Calculated properties

ωB97M-V/SMD//B3LYP-D4 with no outer waters predicts that the uncharged aqueous species [Sn(C2O4)(H2O)2] (distorted seesaw, singlet, ligand bound by 2 carboxyl O; ligand, in any protonation state: oxalate) has a lowest Wiberg bond order from Sn to the ligand's carboxyl O of 0.42, a highest Wiberg bond order from Sn to the ligand's carboxyl O of 0.43 and a Wiberg bond order from Sn to water of 0.24.
ωB97M-V/SMD//B3LYP-D4 with no outer waters predicts that aqueous [Sn(C3H2O4)(OH)4]²⁻ (octahedral, singlet, ligand bound by 2 carboxyl O; ligand, in any protonation state: malonate) has a lowest Wiberg bond order from Sn to the ligand's carboxyl O of 0.36, a highest Wiberg bond order from Sn to the ligand's carboxyl O of 0.37, a lowest Wiberg bond order from Sn to hydroxide of 0.54 and a highest Wiberg bond order from Sn to hydroxide of 0.55.